Computed values

[LAK on r2SCAN geometries] amorphous InGaZnO4 of low density (5.53 g/cm³), O atom (bonded to 1 In, 1 Ga and 1 Zn; 3.77 Å from the defect) at an O vacancy holding one H (charge +1; as H on metal; the missing O was bonded to 2 In, 1 Ga and 1 Zn; nearest metals Ga at 1.7 Å, Zn at 2.0 Å, In at 2.6 Å, In at 2.9 Å and Ga at 3.2 Å) (remark: such values missed their lab check; a learned potential made the glass): nuclear quadrupole coupling constant C_Q of ¹⁷O = 5.60 MHz
[HSE06 on r2SCAN geometries] amorphous oxide with a metal composition of In:Ga:Zn = 1:3:2, O atom (bonded to 2 In, 1 Ga and 1 Zn; to 1 In, 1 Ga and 1 Zn without the defect; 3.44 Å from the defect) at interstitial H (charge -1; as a hydroxyl; nearest metals Ga at 2.4 Å, Zn at 2.5 Å, In at 3.1 Å, Ga at 3.4 Å and Zn at 3.7 Å) (remark: such values missed their lab check; a learned potential made the glass; it may ionize in a larger cell; metals trap two of the electrons, and in HSE06 such forms are almost never as stable as charge +1): nuclear quadrupole coupling constant C_Q of ¹⁷O = -2.10 MHz
[r2SCAN with semicore states] amorphous In-Ga-Zn oxide (In:Ga:Zn = 2:1:1), O atom (bonded to 2 In and 1 Zn at 1.88 to 2.19 Å), defect-free, quenched sample 4 (remark: such values missed their lab check; a learned potential made the glass): nuclear quadrupole coupling constant C_Q of ¹⁷O = 4.81 MHz
[LAK on r2SCAN geometries] amorphous oxide with a metal composition of In:Ga:Zn = 1:1:2, O atom (bonded to 1 Ga and 2 Zn at 1.83 to 1.92 Å), defect-free, melt-quenched sample 6 (remark: such values missed their lab check; a learned potential made the glass): nuclear quadrupole coupling constant C_Q of ¹⁷O = 4.48 MHz